Compound  Space group  System  Method  Remark  Result
amorphous InGaZnO4  -  Ga atom (bonded to 4 O; 3.64 Å from the defect) at interstitial H (charge -1; as a hydroxyl; nearest metals Ga at 2.6 Å, Ga at 2.7 Å, In at 2.9 Å, Ga at 3.0 Å and Ga at 3.4 Å)  LAK on r2SCAN geometries  such values missed their lab check; a learned potential made the glass; metals trap two of the electrons, and in HSE06 such forms are almost never as stable as charge +1; includes a lasting rearrangement of the glass  ⁷¹Ga NMR quadrupolar coupling parameter C_Q 17.9 MHz
product complex of the gas-phase ligand exchange GeH4 + Al(N(CH3)2)3 → GeH3N(CH3)2 + AlH(N(CH3)2)2  -  singlet  PBE0-D3(BJ)//ωB97X-D3(BJ)  not checked against measurements  H(298 K) − ΣH(free reactants, 298 K) -27.8 kJ/mol
cleavage of the Al–N bond by HCl in water for the AlCl₂(H₂O)-NH₂ cluster model of AlN  -  reactants plus 3 explicit H2O, preformed etchant complex conc. 1 M, incoming group attaches to the metal first  B3LYP-D4/C-PCM  this method missed its lab check; the metal has fewer neighbors than in many solids, so may react far more easily than its film; the metal may hold too few waters; ωB97M-V's barriers on metals are below measured ones  free energy difference at 25 °C between the two points that fix the ωB97M-V barrier (upper minus lower) 82.6 kJ/mol
aluminum nitride  -  Zr-for-Al substitution adjacent to an O-for-N substitution (Zr$_{Al}$–O$_{N}$), charge -2, atom: Zr with 1 O at 2.10 Å and 4 N at 2.14 to 2.94 Å, part of the defect  r2SCAN ΔSCF  such values missed their lab check, which had only other elements  ΔE$_{B}$(Zr 3d) relative to Zr_Al (q = +1) -3.38 eV; Zr 3d initial-state CLS vs. Zr_Al (q = +1) -2.68 eV; final-state screening term in ΔE$_{B}$(Zr 3d) relative to Zr_Al(q = +1) -0.70 eV
C-type yttrium oxide  -  interstitial H adjacent to a Si-for-Y substitution (H$_{i}$–Si$_{Y}$), charge +1, spin 1/2, on the Y site with 6 O at a mean 2.28 Å, about C1 symmetry, nucleus: Si with 3 O at 1.66 to 1.67 Å, part of the defect and with the most spin  PBEsol on HSE06 geometries  this charge is never the stable one; the isotropic part lacks core polarization  isotropic HFCC of ²⁹Si -818 MHz; anisotropic ²⁹Si hyperfine constant b (A∥ = a + 2b) -43.0 MHz
hydroxylated monoclinic HfO2(001), with 7.6 bridging OH per nm²  -  band of the antisymmetric Si-C stretch of CH3 bonded to Si (mixed with the rock of CH3 bonded to Si; 2 modes per cell) at the reacting site after the step O-H* + SiMe3(NMe2) → O-SiMe3* + HNMe2, 1.1 nm² cell  r2SCAN+rVV10  such values missed their lab check in r2SCAN+rVV10; the product may have lower forms  harmonic vibrational frequency (intensity-weighted average) 680 cm⁻¹; harmonic frequency with H replaced by D 560 cm⁻¹
monoclinic ZrO2  P21/c  Os on Zr's site, charge -3, spin 1/2, about C1 symmetry, nucleus: Zr with 7 O at 2.06 to 2.22 Å, 3.55 Å from the atom with the most spin  DD-PBE0 on HSE06 geometries  not checked against measurements; this charge is never the stable one  quadrupolar coupling constant of ⁹¹Zr -18.0 MHz
adsorbed P atom on RuAl(110) with mixed Al–Ru termination  -  -  rev-vdW-DF2  -  total net Bader charge summed over the adsorbate atoms -0.38 e; ΔΦ$_{ads}$ at an area of 1.01 nm² per adsorbate 0.05 eV; highest harmonic vibrational frequency of the adsorbate 354 cm⁻¹
(101)-oriented α-cristobalite SiO$_{2}$ with a single-silanol surface concentration of 4.9 × 10¹⁴ cm⁻²  -  Si atom (in H5O3Si2; bonded to H, O and Si, and to O of the surface) of the adsorbed product of the step O-SiH2(SiH3)* + O3 → O-SiH(SiH3)(OOOH)* (earlier: Si3H8 binds at O-H and loses SiH3 as SiH4), coverage 0.61 per nm²  r2SCAN on r2SCAN+rVV10 geometries  the product may have lower forms  Si Bader charge (ground state) 2.10 e; Bader charge on core-ionised Si, counting the hole's positive charge 1.74 e; number of electrons gained by the adsorbate on core-hole formation from Bader analysis, which overestimates the charge transfer 0.22
Si(100)-(2×1), with one H on each dimer atom  -  reaction Si-H* + TaF5 → Si-TaF4* + HF (ligand exchange on a hydrogen-ended surface), 1.18 nm² cell  HSE06-D3(BJ)//r2SCAN+rVV10  its k-points omit Γ, so the gap may be too wide  vacuum-aligned lowest empty level of the slab after reaction and purge of any gaseous product -3.58 eV
dissociation of adsorbed RhCl₃ into adsorbed RhCl₂ and Cl on B-precovered Rh(111) (23.8 B atoms per nm²)  -  cell cross-section 1.01 nm^2  rev-vdW-DF2  this method missed its lab check on clean surfaces' barriers; the layer has a lower arrangement that the search missed; the saddle has no imaginary mode on a rigid slab; the surface itself rearranges; counts from the reactant's rearranged layer; the saddle is mainly another motion than the bond's breaking; the clean surface's value is doubtful  difference in gas-referenced transition-state energy between the covered and clean surfaces (covered − clean) -1.10 eV
Cl on O's site in amorphous In-Ga oxide (In:Ga = 1:5)  -  -  r2SCAN  a learned potential made the glass; not checked against measurements; the sites that gave a value needn't be typical  standard deviation over sites of the Fermi level, counted upwards from the conduction band minimum, at which the ion takes two electrons and parts into a neutral O vacancy and a distant ion (charge +1) 0.30 eV